Simulation summary

* 180-degree domain wall lying in (010) in ferroelectric Pca21 ZrO₂, Pbca-type wall configuration (polar layers in register, tetragonal pattern reversed) at a biaxial strain of -3% across the polar axis: LDA on r2SCAN+rVV10 geometries (remark: not checked against measurements) rigid-wall hopping barrier for one step, O staying in its cation tetrahedron 310.3 mJ/m²